Simulation summary

compound & symmetry & case & theory & remark & surface energy per unit area [J m-2] \\
\hline
MgZnSSe & R3m & (11-20) surface, 6.0 Å film & PET-OMAD-S+D3(BJ) (machine-learned potential) & - & 0.7 \\
In5GaAs6 & Cm & (010) surface, 19.4 Å film & r²SCAN & doubtful: it includes the strain energy of another functional's geometry & 0.6 \\
monoclinic GeS$_2$Sn & Cm, #8 & (0 1 0) surface plane, slab thickness = 5.9 Å & PBEsol & - & 0.4 \\
tetragonal PSn & - & (1 0 0) surface plane, slab thickness = 11.5 Å & PBEsol & - & 0.7 \\
L12 AuCu$_3$ & - & (1 1 1) surface plane, slab thickness = 11.0 Å & PBE & - & 1.1 \\
TiTaC2 & P4/mmm & (110) surface, 13.3 Å film & LDA & doubtful: it includes the strain energy of another functional's geometry & 2.0 \\
rhombohedral SeSn$_2$Te & R$\bar{3}$m, #166 & (11$\bar{2}$0) surface plane, slab thickness = 6.5 Å & PET-OMat-S (machine-learned potential) & - & 0.4 \\
InGaO3 & R-3 & (0001) surface, 9.4 Å film & SevenNet-0+D3(BJ) (machine-learned potential) & - & 1.3 \\